Computed values

[RPBE] A15 V3Ga: lattice constant a = 4.825 Å; vs experiment: a = 4.815 Å (Cr3Si type (A15))